| crystal | space group | case | theory | remark | result |
|---|---|---|---|---|---|
| AgMgCl3 (010) surface | P21/m | 13.0 Å film | HSE06 | - | electron affinity 3.1 eV |
| Ni3IrB2 (110) surface | C2/m | 10.1 Å film | SevenNet-l3i5 (machine-learned potential) | - | surface energy 2.4 J/m² |
| Ru2MoNb3 | - | (010) surface slab, about 13 Å thick ({110} on the underlying cubic axes), with Ni for the outermost Ru | BLYP | - | work function 3.2 eV |
| skippenite (Bi2Se2Te) | R-3m | Ge substituting for Se, 1 in 14 | rVV10 | - | theoretical gap between filled and empty levels 0.000 eV |
| Li2TeI6 | - | Li_Te[0] in a sheet, 63-atom cell, from the pure elements | r2SCAN | doubtful: it includes the strain energy of another functional's geometry | defect formation energy 0.6 eV |
| Ru2Ca2O7 | I41/amd | Se_O (next to 4 Ca), 1 in 28 | r2SCAN | - | lattice constant a 7.258 Å; lattice constant c 10.37 Å; mean distance from the doped site to its 4 nearest neighbours 2.582 Å; change in volume per atom 4.069 % |
| CuBa2O4 (001) surface | I4/mmm | 6.4 Å film | mBEEF | doubtful: it includes the strain energy of another functional's geometry | surface energy 0.3 J/m² |
| Pt3SeS5 | Cm | - | rVV10 | - | energy of formation -0.4 eV per atom |
| Au3Ag4 | - | (001) film, about 12 Å thick | PBEsol | - | theoretical band gap 0.0 eV |
| InSc2N3 | P4/mmm | Se_N (next to 1 In and 5 Sc), 1 in 24 | r2SCAN | - | lattice constant a 3.248 Å; lattice constant c 13.86 Å; mean distance from the doped site to its 6 nearest neighbours 2.493 Å; change in volume per atom 3.024 % |
| RuCo | P3m1 | Ir substituting for Co (site 3 of 5), 20% Ir | optB88-vdW | - | density of states within about 0.4 eV of the Fermi level 1.153 states/eV per atom; spin polarisation near the Fermi level -8.35 %; net spin moment of the cell 4.836 μB; largest spin moment on one atom 1.441 μB |
| Ti3Bi | C2 | neutral Bi-on-Ti antisite (14-fold site), 32-atom cell, Ti-rich | PBEsol | - | defect formation energy 1.8 eV |